Calculated properties

| Crystal | Case | Theory | Remark | Coverage-induced change in adsorption energy from the clean surface (positive if weaker) [eV] |
|---|---|---|---|---|
| Mo(cyclo[C(CHCH3)CHCHCHCHCH])(PhEt) adsorbed on Mo(110) precovered with 4.6 CN per nm² | 1.75 nm² cell, PhEt: ethylbenzene | optB88-vdW//rev-vdW-DF2 | the same calculation in rev-vdW-DF2 missed its lab check on clean surfaces; it binds differently on the clean surface | 2.99 |
| HCOOH adsorbed on Rh(111) with an Cl precoverage of 6.0 nm⁻² | lateral cell area: 1.01 nm² | RPBE//rev-vdW-DF2 | the same calculation in rev-vdW-DF2 missed its lab check on clean surfaces; an adsorbed state may be short-lived | 0.21 |
| H2 adsorbed on Ru(0001) precovered with 5.9 I per nm² | 1.02 nm² cell | rev-vdW-DF2 | this method missed its lab check on clean surfaces; it may split as it lands | 0.03 |